ωB97X-D3(BJ) run on gaseous Al(CH3N(CH3)NH)(CH3)2 finished: dipole moment = 2.86 D
ωB97X-D3(BJ) run on gaseous TiF4 finished: dipole moment = 0.00 D
PBE0-D3(BJ) run on gaseous [ZnMe(NMe2)]2 finished: dipole moment = 0.55 D, HOMO energy = -6.13 eV, calculated HOMO-LUMO gap = 5.69 eV, zero-point energy = 616.2 kJ/mol, standard entropy at 298 K = 570 J/(mol K), harmonic wavenumber of the strongest infrared band = 2973 cm-1
PBE0-D3(BJ) run on gaseous Pt(CO)2 finished: dipole moment = 0.38 D, HOMO energy = -7.29 eV, calculated HOMO-LUMO gap = 4.71 eV, zero-point energy = 41.8 kJ/mol, standard entropy at 298 K = 317 J/(mol K), harmonic wavenumber of the strongest infrared band = 2138 cm-1
PBE0-D3(BJ) run on gaseous NbF5(NCMe), NCMe: acetonitrile finished: dipole moment = 7.95 D, HOMO energy = -10.84 eV, calculated HOMO-LUMO gap = 8.52 eV, zero-point energy = 153.3 kJ/mol, standard entropy at 298 K = 442 J/(mol K), harmonic wavenumber of the strongest infrared band = 683 cm-1
scalar-relativistic r2SCAN run on isolated neutral Li–Si diatomic system, sign convention: + for a positive Si end, state: lowest found finished: dipole moment (0.05 Å apart) = -0.43 D, dipole moment (0.07 Å apart) = -0.77 D, dipole moment (0.1 Å apart) = -1.21 D, dipole moment (0.125 Å apart) = -1.45 D, dipole moment (0.15 Å apart) = -1.57 D, dipole moment (0.2 Å apart) = -1.54 D
PBE0-D3(BJ) run on gaseous ZnH(OMe) finished: dipole moment = 1.13 D, HOMO energy = -7.35 eV, calculated HOMO-LUMO gap = 6.81 eV, zero-point energy = 125.3 kJ/mol, standard entropy at 298 K = 296 J/(mol K), harmonic wavenumber of the strongest infrared band = 1149 cm-1
PBE0-D3(BJ) run on gaseous [ZrBr4]2 finished: dipole moment = 0.25 D, HOMO energy = -8.44 eV, calculated HOMO-LUMO gap = 5.08 eV, zero-point energy = 19.7 kJ/mol, standard entropy at 298 K = 644 J/(mol K), harmonic wavenumber of the strongest infrared band = 267 cm-1